At the r2SCAN shifted to the HSE06 gap level, La2Ti2O7 (Cmc21) shows a direct absorption edge (α = 1 μm⁻¹) of 4.64 eV, a calculated absorption edge offset above E_g of 0.19 eV, a direct absorption edge (α = 10 μm⁻¹) of 5.16 eV, a direct optical absorption coefficient α at λ = 589 nm of 0.00 per μm and a theoretical maximum power conversion efficiency of a 0.5 μm thick solar cell from direct absorption of 0.0 %.

According to DFT-r2SCAN, Ca₃YMg₄ (P4/mmm) has a V_zz(Y) of 3.17 ×10²¹ V/m² and an EFG asymmetry parameter η at the Y site of 0.00.

According to r2SCAN + spin-orbit coupling, CsAs₂Se₄ (P1̄) has a SOC-induced valence-band spin splitting of 0.00 meV, a VB spin-splitting coefficient α of 0.00 eV Å, a spin splitting of the conduction band of 0.00 meV and a k-linear conduction-band spin-splitting coefficient of 0.00 eV Å.

According to DFT-r2SCAN, CuMoO₄-III (P1̄) has a 45 component of the elastic stiffness tensor in Voigt notation of 5.9 GPa, a 46 component of the elastic stiffness tensor in Voigt notation of -0.5 GPa and a 56 component of the elastic stiffness tensor in Voigt notation of -6.7 GPa.

According to DFT-r2SCAN, PtPb2 (I4/mcm) has a Pt–Pt nearest-neighbor distance of 2.90 Å and a d_NN(Pt–Pb) of 3.01 Å.

According to DFT-r2SCAN, AgTaS₂ (P6₃/mmc) has a DOS(E_F) of 0.14 per eV per atom.

According to DFT-r2SCAN, BaAg₄Ge (Cmcm) has a DOS(E_F) of 0.28 per eV per atom.

At the DFT-r2SCAN level, Co₃Ir (Pnma) shows a DOS(E_F) (with SOC) of 0.75 per eV per atom and an E_coh with spin-orbit coupling of 5.06 eV per atom.

According to r2SCAN+rVV10 shifted to the HSE06 gap, Na₂DyBiSe₄ (P2/m) (remark: 4f levels left out) has a calculated absorption edge offset above E_g of 0.39 eV, a direct absorption edge (α = 10 μm⁻¹) of 3.11 eV, a direct optical absorption coefficient α at λ = 589 nm of 0.00 per μm and a theoretical maximum power conversion efficiency of a 0.5 μm thick solar cell from direct absorption of 8.8 %.

According to DFT-r2SCAN, LaNi3CuZn (P2/m) has a heat of formation of -0.29 eV per atom.

At the DFT-r2SCAN level, TiNbAl₂ (P4/mmm) shows a Ti 3d projected DOS at the Fermi level (states/eV per Ti atom) of 0.94, a Nb 4d projected DOS at the Fermi level (states/eV per Nb atom) of 0.65 and an Al 3p projected DOS at the Fermi level (states/eV per Al atom) of 0.16.

At the DFT-r2SCAN level, BaZn₂Al₅ (Immm) shows a heat of formation of -0.17 eV per atom.

According to DFT-HSE06, K₃MnO₄ (I4̄2m) has a calculated direct band gap of 3.91 eV.

At the DFT-r2SCAN level, ScMnRu₂C (P4/mmm) shows a V_zz(Sc) of -1.20 ×10²¹ V/m², an EFG asymmetry parameter η at the Sc site of 0.00, a size of the Sc NMR quadrupolar coupling C_Q of 6.36 MHz, a highest nuclear quadrupole resonance frequency of scandium of 1.36 MHz, a V_zz(Mn) of -9.64 ×10²¹ V/m² and an EFG asymmetry parameter η at the Mn site of 0.00.

According to DFT-r2SCAN, Ir9In5B4 (P-62m) has an Ir 5d orbital occupancy per atom of 7.9, a band center ε_5d − E_F of occupied Ir states of -3.11 eV, an In 5s orbital occupancy per atom of 1.2, a band center ε_5s − E_F of occupied In states of -5.84 eV, an In 5p orbital occupancy per atom of 1.9 and a band center ε_5p − E_F of occupied In states of -3.71 eV.

At the DFT-r2SCAN level, Sc₆In₂BO (Fm3̄m) shows a volume per atom of 18.8 Å3/atom.

According to DFT-r2SCAN, La₁₅In₄Sn (P4/mmm) has a volume per atom of 32.6 Å3/atom.

At the DFT-r2SCAN level, Rh₂MnAl (P4/mmm) shows a V_zz(Rh) of 0.58 ×10²¹ V/m², an EFG asymmetry parameter η at the Rh site of 0.80, a V_zz(Mn) of -0.47 ×10²¹ V/m², an EFG asymmetry parameter η at the Mn site of 0.00, a size of the Mn NMR quadrupolar coupling C_Q of 3.72 MHz and a highest nuclear quadrupole resonance frequency of manganese of 1.12 MHz.

At the r2SCAN+rVV10 level, Ba₂CuHfSe₅ (Cmc2₁) shows a ρλ product along the least favorable axis of 290 ×10⁻¹⁶ Ω m².

According to r2SCAN+rVV10, Ba₂RhAs (P2₁/m) has a rigidity modulus of 10.5 GPa, a Young's modulus E of 29.1 GPa, a Poisson's ratio σ of 0.39, a density ρ of 6.35 g cm⁻³, a bulk modulus B of 42.7 GPa and a universal anisotropy index A^U of 4.0.

According to r2SCAN+rVV10, Rb₂Tl₂S₃ (C2/m) has an energy separation ΔE to the next valence band of 1.02 eV.

At the DFT-r2SCAN level, HfCo₄Zn (F4̄3m) shows a density ρ of 10.4 g cm⁻³.

At the DFT-r2SCAN level, AgBSe₂ (I4̄2d) shows a m_h (∥ ab) of 0.69 m0 and a hole effective mass along the c axis of 0.90 m0.

At the DFT-r2SCAN level, Mg3HfIn4 (I4/mmm) shows a mean Bader charge on magnesium atoms of 1.48 e, a mean Bader charge on hafnium atoms of 0.67 e and a mean Bader charge on indium atoms of -1.27 e.